First-principles data

Within DFT-r2SCAN, MoNb2CN2 (I4/mmm, no. 139) is found to have a ρ of 8.291 g/cm³, a mean nearest-neighbor separation of 2.145 Å, a cell length a of 3.104 Å, a cell parameter along the c axis of 13.38 Å and a mean distance d_avg of the 6 nearest atoms from the Mo site of 2.212 Å.